Calculated properties

With PBEsol0, we obtain for Be$_4$Si$_4$SbNAs$_6$ [#1] an E$_{onset}$ (α = 10 μm⁻¹) of 3.424 eV, a R(589 nm) of 27.36 %, a real part of the complex refractive index at 589 nm of 3.193, an extinction coefficient at 589 nm of 0.056, a real part of the complex refractive index at 193 nm of 2.533 and an extinction coefficient at 193 nm of 2.922. Calculations on Cd8Zr3TiO16 [P2] with HSE yield an E$_{onset}$ (α = 10 μm⁻¹) of 4.359 eV, a R(589 nm) of 12.04 %, a real part of the complex refractive index at 589 nm of 2.063, an extinction coefficient at 589 nm of 0.000, a real part of the complex refractive index at 193 nm of 2.263 and an extinction coefficient at 193 nm of 0.809. With r²SCAN, we obtain for cubic barium tin oxide an E$_{onset}$ (α = 10 μm⁻¹) of 5.484 eV, a R(589 nm) of 14.08 %, a real part of the complex refractive index at 589 nm of 2.196, an extinction coefficient at 589 nm of 0.089, a real part of the complex refractive index at 193 nm of 2.623 and an extinction coefficient at 193 nm of 0.508. In experiments on it, the refractive index is 1.94 (cubic perovskite, single crystal, at 1000 nm). With r²SCAN, we obtain for Ir$_2$As$_2$TeSe [#4] an E$_{onset}$ (α = 10 μm⁻¹) of 2.019 eV, a R(589 nm) of 47.18 %, a real part of the complex refractive index at 589 nm of 5.305, an extinction coefficient at 589 nm of 0.650, a real part of the complex refractive index at 193 nm of 1.704 and an extinction coefficient at 193 nm of 2.492. Calculations on cubic boron phosphide with r2SCANh yield an E$_{onset}$ (α = 10 μm⁻¹) of 4.193 eV, a R(589 nm) of 24.96 %, a real part of the complex refractive index at 589 nm of 2.997, an extinction coefficient at 589 nm of 0.000, a real part of the complex refractive index at 193 nm of 5.350 and an extinction coefficient at 193 nm of 1.752. Experiment gives BP (F-43m) a refractive index of 3.1 (at 589 nm). With HSE, we obtain for BaSrTa2N2O4 [Cm] (remark: doubtful) an E$_{onset}$ (α = 10 μm⁻¹) of 2.877 eV, a R(589 nm) of 19.00 %, a real part of the complex refractive index at 589 nm of 2.514, an extinction coefficient at 589 nm of 0.259, a real part of the complex refractive index at 193 nm of 2.266 and an extinction coefficient at 193 nm of 0.977. Calculations on Zn$_4$SiGeO$_8$ [#82] with GGA-PBEsol yield an E$_{onset}$ (α = 10 μm⁻¹) of 3.821 eV, a R(589 nm) of 11.70 %, a real part of the complex refractive index at 589 nm of 2.040, an extinction coefficient at 589 nm of 0.000, a real part of the complex refractive index at 193 nm of 2.110 and an extinction coefficient at 193 nm of 0.445. Calculations on HfSn$_2$S$_6$ (hafnium tin sulfide) [#12] with rev-vdW-DF2 yield an E$_{onset}$ (α = 10 μm⁻¹) of 1.900 eV, a R(589 nm) of 34.34 %, a real part of the complex refractive index at 589 nm of 3.676, an extinction coefficient at 589 nm of 0.728, a real part of the complex refractive index at 193 nm of 2.061 and an extinction coefficient at 193 nm of 2.601. With r²SCAN, we obtain for Sn$_2$TeSeO$_{10}$ [#5] an E$_{onset}$ (α = 10 μm⁻¹) of 3.315 eV, a R(589 nm) of 11.57 %, a real part of the complex refractive index at 589 nm of 2.031, an extinction coefficient at 589 nm of 0.016, a real part of the complex refractive index at 193 nm of 1.880 and an extinction coefficient at 193 nm of 0.503. Calculations on WMoS2Te2 [Pm] with r2SCAN+D3(BJ) yield an E$_{onset}$ (α = 10 μm⁻¹) of 1.592 eV, a R(589 nm) of 41.94 %, a real part of the complex refractive index at 589 nm of 4.351, an extinction coefficient at 589 nm of 1.159, a real part of the complex refractive index at 193 nm of 1.613 and an extinction coefficient at 193 nm of 2.163. Calculations on Th2Tl2Au2Se5S [Amm2] with PBE0 yield an E$_{onset}$ (α = 10 μm⁻¹) of 3.504 eV, a R(589 nm) of 26.16 %, a real part of the complex refractive index at 589 nm of 3.094, an extinction coefficient at 589 nm of 0.000, a real part of the complex refractive index at 193 nm of 2.074 and an extinction coefficient at 193 nm of 2.204. Calculations on Sn$_2$Al$_2$AgLiSe$_8$ [#44] with OFR2 yield an E$_{onset}$ (α = 10 μm⁻¹) of 2.303 eV, a R(589 nm) of 27.75 %, a real part of the complex refractive index at 589 nm of 3.171, an extinction coefficient at 589 nm of 0.398, a real part of the complex refractive index at 193 nm of 1.637 and an extinction coefficient at 193 nm of 2.148. With r2SCANh, we obtain for WCrInScO$_8$ [#156] an E$_{onset}$ (α = 10 μm⁻¹) of 3.261 eV, a R(589 nm) of 13.11 %, a real part of the complex refractive index at 589 nm of 2.135, an extinction coefficient at 589 nm of 0.000, a real part of the complex refractive index at 193 nm of 2.116 and an extinction coefficient at 193 nm of 0.832. Calculations on ZnSe [C222] with mBJ yield an E$_{onset}$ (α = 10 μm⁻¹) of 3.651 eV, a R(589 nm) of 23.69 %, a real part of the complex refractive index at 589 nm of 2.897, an extinction coefficient at 589 nm of 0.014, a real part of the complex refractive index at 193 nm of 2.018 and an extinction coefficient at 193 nm of 2.399. Measurements on ZnSe (F-43m) find a refractive index of 2.44 (at 2300 nm). Calculations on AlBaSiH [#156] with HSE yield an E$_{onset}$ (α = 10 μm⁻¹) of 1.825 eV, a R(589 nm) of 37.42 %, a real part of the complex refractive index at 589 nm of 4.018, an extinction coefficient at 589 nm of 0.709, a real part of the complex refractive index at 193 nm of 1.226 and an extinction coefficient at 193 nm of 2.088. With r²SCAN, we obtain for Mg3V2O8 [R-3m] an E$_{onset}$ (α = 10 μm⁻¹) of 3.833 eV, a R(589 nm) of 14.26 %, a real part of the complex refractive index at 589 nm of 2.213, an extinction coefficient at 589 nm of 0.000, a real part of the complex refractive index at 193 nm of 1.928 and an extinction coefficient at 193 nm of 0.784. With r²SCAN, we obtain for SnCdAg$_2$TeS$_2$Se [#8] an E$_{onset}$ (α = 10 μm⁻¹) of 1.840 eV, a R(589 nm) of 25.53 %, a real part of the complex refractive index at 589 nm of 2.855, an extinction coefficient at 589 nm of 0.690, a real part of the complex refractive index at 193 nm of 2.002 and an extinction coefficient at 193 nm of 1.879. With r²SCAN, we obtain for Ag$_2$BeSiTe$_4$ [#82] an E$_{onset}$ (α = 10 μm⁻¹) of 1.930 eV, a R(589 nm) of 36.97 %, a real part of the complex refractive index at 589 nm of 3.780, an extinction coefficient at 589 nm of 1.069, a real part of the complex refractive index at 193 nm of 1.634 and an extinction coefficient at 193 nm of 2.046. Calculations on Al$_2$Ga$_2$BP$_5$ [#8] with MN15-L yield an E$_{onset}$ (α = 10 μm⁻¹) of 3.797 eV, a R(589 nm) of 26.30 %, a real part of the complex refractive index at 589 nm of 3.106, an extinction coefficient at 589 nm of 0.017, a real part of the complex refractive index at 193 nm of 1.926 and an extinction coefficient at 193 nm of 3.115. With TASK, we obtain for ScInCrO6 [Fmm2] an E$_{onset}$ (α = 10 μm⁻¹) of 2.917 eV, a R(589 nm) of 18.23 %, a real part of the complex refractive index at 589 nm of 2.490, an extinction coefficient at 589 nm of 0.000, a real part of the complex refractive index at 193 nm of 1.993 and an extinction coefficient at 193 nm of 1.067. With r²SCAN, we obtain for Sr2PbS3 [C2/c] an E$_{onset}$ (α = 10 μm⁻¹) of 3.133 eV, a R(589 nm) of 21.75 %, a real part of the complex refractive index at 589 nm of 2.748, an extinction coefficient at 589 nm of 0.000, a real part of the complex refractive index at 193 nm of 1.703 and an extinction coefficient at 193 nm of 1.402. Calculations on BeCu2SnS4 [C2] with r²SCAN yield an E$_{onset}$ (α = 10 μm⁻¹) of 1.682 eV, a R(589 nm) of 25.81 %, a real part of the complex refractive index at 589 nm of 2.626, an extinction coefficient at 589 nm of 1.006, a real part of the complex refractive index at 193 nm of 2.404 and an extinction coefficient at 193 nm of 1.220. Calculations on AgLaS$_2$O$_8$ [#164] with ωB97X (remark: doubtful: the result may have an error that comes from the set-up or the analysis) yield an E$_{onset}$ (α = 10 μm⁻¹) of 12.96 eV, a R(589 nm) of 3.551 %, a real part of the complex refractive index at 589 nm of 1.464 and a real part of the complex refractive index at 193 nm of 1.506. Calculations on Sb$_4$SiSe$_4$S$_4$ [#44] with HSE yield an E$_{onset}$ (α = 10 μm⁻¹) of 2.208 eV, a R(589 nm) of 34.01 %, a real part of the complex refractive index at 589 nm of 3.761, an extinction coefficient at 589 nm of 0.362, a real part of the complex refractive index at 193 nm of 1.693 and an extinction coefficient at 193 nm of 1.922.